La₂SnS₅ [No. 55], Sn on the S site, 4g site at (0.19, 0.07, 0) | r2SCAN with HSE06 band edges (remark: further charges may be stable) | ZPL (h⁺ capture at q = +2): 0.33 eV | relaxation energy for hole capture in charge state +2: 0.34 eV | mean energy of the phonons coupled to hole capture by a centre of charge +2: 18 meV | lower limit on the Huang–Rhys factor for hole capture by a center of charge +2: 18.9 | classical barrier ΔE_b for non-radiative hole capture in the +2 charge state: 0.00 eV